[PBEsol on rescaled r²SCAN geometries] cubic Ag [Fm3̄m], self-supporting film (orientation (111), thickness 0.71 nm), 3 atomic layers, with 6.9 H atoms/nm² adsorbed in an ordered layer on the top face, 300 K, current along [10-1] (remark: not checked against measurements): conductance per unit width in the ballistic limit (Fermi energy shifted by -0.2 eV) = 5.02 G₀/nm, conductance per unit width in the ballistic limit (Fermi energy shifted by -0.1 eV) = 4.86 G₀/nm, conductance per unit width in the ballistic limit (Fermi energy shifted by +0.1 eV) = 4.92 G₀/nm, conductance per unit width in the ballistic limit (Fermi energy shifted by +0.2 eV) = 5.20 G₀/nm
[LAK ΔSCF on r²SCAN geometries] Mo(110)/m-HfO₂(010)/Mo(110) stack with 5.6 extra O atoms per nm², O atom (bonded to 2 Hf at 2.10 to 2.11 Å and 2 Mo at 2.12 to 2.18 Å; 2.6 Å from the defect's centre; 1.7 Å into the monoclinic HfO2(010) from the electrode's outer plane) at interstitial O (1.5 Å outside the electrode's outer plane) in a stack (remark: atoms' shifts narrowly missed their lab check; one small model of the interface; the oxide's binding energies are probably too high): O 1s BE (vs. EF, calibrated to one measured line) = 530.44 eV
[r²SCAN+rVV10] bare silicon (001) surface with a 2×1 reconstruction, gain peak (mostly the Ge-H stretch of GeH bonded to three Si) in the infrared difference spectrum (after less before, reacting groups only, field normal to the surface, 20 cm-1 line width) of the step NH3(g) → NH2* + H* (at neighbouring atoms of two dimers in one row (bare Ge and bare Ge)), 2.4 nm² cell (remark: not checked against measurements; the product may have lower forms): ΔIIR gained per cell (equal-height single line) = 15 km/mol
[rev-vdW-DF2 with HSE06 band edges] WO3 [P21/c], Rh on W's site, with the pure elements as reservoirs (remark: not checked against measurements): ΔHf (EF = E_VBM + Eg/2) = 8.30 eV, most stable charge state with the Fermi level at midgap = -1 e
[r²SCAN+rVV10] Ru(101̄0) + 17.4 Cl/nm² (adsorbed on the bare surface), 0.92 nm² cell (remark: a rebuilt layer, which a real surface needn't reach; its electronic state is in doubt; r2SCAN+rVV10's magnetism here may be an artefact): Q_Bader (mean) of added Cl bound to 1 Ru = -0.40 e, mean Cl-Ru bond distance for added Cl coordinated to 1 Ru = 2.265 Å
[r2SCAN] cubic Mo₃Si [Pm3̄n], Cr3Si-type structure, in tension along [111], other stresses relaxed: Young's modulus E in the linear elastic regime = 311 GPa
[harmonic transition-state theory on RPBE//rev-vdW-DF2] surface reaction BH₃_ads → BH₂_ads + H_ads on Mo(321) with 7.2 × 10¹⁴ cm⁻² of preadsorbed Cl, 1.11 nm² cell (remark: the layer rearranges into a higher form than its reference, and a lower one may exist): common logarithm of the rate constant of the back reaction in s⁻¹ per site, at 300 °C and unit coverages = 9.6
[ωB97M-V/SMD//B3LYP-D4] aqueous-phase scission of the Si-O linkage by HF₂⁻ in the Si(CH₃)(OH)₂-OSiH₃ cluster representing an organosilicate low-κ dielectric, 1 further explicit water, etchant at 1 mol/L, associative path (remark: this method missed its lab check; the change with temperature is unreliable; with so few waters the barrier may be far off): Gibbs free energy barrier at 80 °C (largest rise from the reactants or any preceding minimum) = 61.9 kJ mol⁻¹, log10 of the pseudo-first-order Eyring rate constant per bond in s⁻¹ at 80 °C and 1 mol/L etchant = 3.7